{"compound": "Rh4AlGaSi4", "space_group": "C2/m, monoclinic", "method": "DFT-LDA", "remark": "doubtful: it includes the strain energy of another functional's geometry", "mixing energy relative to Rh2AlSi2 and Rh2GaSi2 in the P-3m1 structure [meV atom⁻¹]": 0.201}